- C12H10Br2FeN2O6 (P21/c): HSE06 computed monolayer band gap 2.26 eV
- CuSb2F12 (P-1): r²SCAN+rVV10 computed monolayer band gap 1.23 eV, computed Eg,dir (monolayer) 1.23 eV, computed SOC-included band gap Eg of the monolayer 1.23 eV
- ZnHCl (P21/c): HSE06 computed monolayer band gap 5.46 eV
- SbAsP2 (Cm): HSE06 computed monolayer band gap 1.28 eV
- PaOI (R-3m): HSE06 computed monolayer band gap 0.85 eV
- C4H2CuN2O2 (C2/c): r²SCAN+rVV10 computed monolayer band gap 1.81 eV, computed Eg,dir (monolayer) 1.82 eV
- C8H2Cl2O4Zn (P2_1/c): r²SCAN+rVV10 computed monolayer band gap 3.25 eV
- C15H12N6O3Zn (P-1): HSE06 computed monolayer band gap 3.96 eV